Computed values

At the PBEsol ΔSCF on r²SCAN geometries level, Y on Ca's site in CaF2 (space group Fm-3m) (charge +1, atom: Ca with 8 F at 2.33 to 2.42 Å, 3.9 Å from the defect) (remark: such values missed their lab check, which had only other elements) shows a Ca 2p core-level shift relative to the perfect crystal of 0.51 eV.